Simulation summary

antipolar orthorhombic (Pbca) ZrO2 with Mg on 6.25% of the cation sites and compensating vacancies on 3.12% of the O sites, clamped to the polar phase's (001) plane at +2% biaxial strain, in its own lowest orientation, one quasi-random Zr30Mg2O62 cell
functional: r²SCAN
remark: not checked against measurements
relative energy (polar Pca2_1 film = 0): -11.1 meV per formula unit

polar orthorhombic (Pca21) ZrO2 with La on 6.25% of the cation sites and Nb on 6.25% of the cation sites, epitaxial constraint: polar phase (001), biaxial strain -2%, orientation of lowest energy for this phase, 1 SQS, Zr28La2Nb2O64
functional: r²SCAN
remark: not checked against measurements
relative energy (polar Pca2_1 film = 0): -19.5 meV per formula unit

polar orthorhombic (Pca21) Hf0.5Zr0.5O2 with Ti on 12.5% of the cation sites, epitaxial constraint: polar phase (001), biaxial strain -2%, orientation of lowest energy for this phase, 1 SQS, Hf14Zr14Ti4O64
functional: GGA-PBEsol
remark: not checked against measurements
relative energy (polar Pca2_1 film = 0): -17.0 meV per formula unit

t-phase HfO2 (P42/nmc) with 6.25% Gd (cation-site basis) and 1.56% compensating O vacancies (O-site basis), epitaxial constraint: polar phase (001), biaxial strain +2%, orientation of lowest energy for this phase, 1 SQS, Hf30Gd2O63
functional: r²SCAN
remark: the same calculation in r2SCAN+rVV10 missed its lab check; the tetragonal cell is distorted, and is tetragonal only on average
relative energy (polar Pca2_1 film = 0): 6.2 meV per formula unit

Ba-substituted Pbca ZrO2 (antipolar orthorhombic), Ba/(all cations) = 6.25%, compensating O vacancy site fraction = 3.12%, epitaxial constraint: polar phase (111), biaxial strain 0%, orientation of lowest energy for this phase, 1 SQS, Zr30Ba2O62
functional: DFT-LDA
remark: not checked against measurements
relative energy (polar Pca2_1 film = 0): -19.9 meV per formula unit

monoclinic ZrO2 (P21/c) alloyed with La and Ta at 6.25% and 6.25% of the metal sites, respectively, epitaxial constraint: polar phase (001), biaxial strain +2%, orientation of lowest energy for this phase, 1 SQS, Zr28La2Ta2O64
functional: r²SCAN
remark: not checked against measurements
relative energy (polar Pca2_1 film = 0): -61.8 meV per formula unit

cerium-doped ZrO2, monoclinic P21/c polymorph, 12.5% cation-site doping, epitaxial constraint: polar phase (001), biaxial strain +2%, orientation of lowest energy for this phase, 1 SQS, Zr28Ce4O64
functional: r²SCAN
remark: not checked against measurements
relative energy (polar Pca2_1 film = 0): -57.1 meV per formula unit

polar orthorhombic (Pca21) HfO2 with La on 12.5% of the cation sites and compensating vacancies on 3.12% of the O sites, clamped to the polar phase's (001) plane at 0% biaxial strain, in its own lowest orientation, one quasi-random Hf28La4O62 cell
functional: r2SCAN+rVV10
remark: not checked against measurements
relative energy (polar Pca2_1 film = 0): 0.0 meV per formula unit

Y/Ta-codoped Hf0.5Zr0.5O2 in the antipolar Pbca phase, 6.25 cation% Y and 6.25 cation% Ta, epitaxial constraint: polar phase (001), biaxial strain -2%, orientation of lowest energy for this phase, 1 SQS, Hf14Zr14Y2Ta2O64
functional: DFT-LDA
remark: not checked against measurements
relative energy (polar Pca2_1 film = 0): -46.1 meV per formula unit

monoclinic (P21/c) Hf0.5Zr0.5O2 with Mg on 6.25% of the cation sites and compensating vacancies on 3.12% of the O sites, clamped to the polar phase's (111) plane at +2% biaxial strain, in its own lowest orientation, one quasi-random Hf15Zr15Mg2O62 cell
functional: r2SCAN+rVV10
remark: not checked against measurements
relative energy (polar Pca2_1 film = 0): 3.5 meV per formula unit

Ba-substituted Pbca Hf0.5Zr0.5O2 (antipolar orthorhombic), Ba/(all cations) = 3.12%, compensating O vacancy site fraction = 1.56%, epitaxial constraint: polar phase (111), biaxial strain +1%, orientation of lowest energy for this phase, 1 SQS, Zr16Hf15BaO63
functional: HSE06 on r2SCAN+rVV10 geometries
remark: not checked against measurements
relative energy (polar Pca2_1 film = 0): -7.3 meV per formula unit

polar orthorhombic (Pca21) HfO2 with Er on 6.25% of the cation sites and compensating vacancies on 1.56% of the O sites, clamped to the polar phase's (111) plane at 0% biaxial strain, in its own lowest orientation, one quasi-random Hf30Er2O63 cell
functional: r2SCAN+rVV10
remark: not checked against measurements
relative energy (polar Pca2_1 film = 0): 0.0 meV per formula unit

polar orthorhombic ZrO2 (space group 29) with cation-site Gd at 12.5% and compensating O vacancies on 3.12% of the O sublattice, epitaxial constraint: polar phase (001), biaxial strain 0%, orientation of lowest energy for this phase, 1 SQS, Zr28Gd4O62
functional: r²SCAN
remark: not checked against measurements; a more distorted form of the stress-free polar phase is lower
relative energy (polar Pca2_1 film = 0): 0.0 meV per formula unit

polar orthorhombic HfO2 (space group 29) with cation-site In at 6.25% and compensating O vacancies on 1.56% of the O sublattice, epitaxial constraint: polar phase (001), biaxial strain -2%, orientation of lowest energy for this phase, 1 SQS, Hf30In2O63
functional: GGA-PBEsol
remark: not checked against measurements
relative energy (polar Pca2_1 film = 0): -24.4 meV per formula unit

Ti-doped t-ZrO2 (P42/nmc, 12.5% Ti on cation sites), epitaxial constraint: polar phase (001), biaxial strain 0%, orientation of lowest energy for this phase, 1 SQS, Zr28Ti4O64
functional: r²SCAN
remark: the same calculation in r2SCAN+rVV10 missed its lab check; the tetragonal cell has distorted in this method
relative energy (polar Pca2_1 film = 0): 5.7 meV per formula unit

monoclinic ZrO2 (P21/c) missing 3.12% of its O atoms, with the resulting vacancies uncompensated, lattice-matched to the (001) plane of the polar phase at -2% biaxial strain, in its own lowest-energy orientation, Zr32O62 supercell
functional: DFT-LDA
remark: not checked against measurements
relative energy (polar Pca2_1 film = 0): -22.7 meV per formula unit